## orthorhombic GeSi3(110) in Pmn2_1, 10.4 Å thick hydrogen-passivated film
DFT (r2SCAN) results
valence band maximum below the vacuum level: 5.09 eV